Calculated properties

Formula & Space group & Theory & Electrons per atom (filled shells, Ge 4p) & Band centre from the Fermi level (filled shells, Ge 4p) [eV] \\
\hline
hexagonal HoCuGe & #186 & r²SCAN & 3.4 & -2.99 \\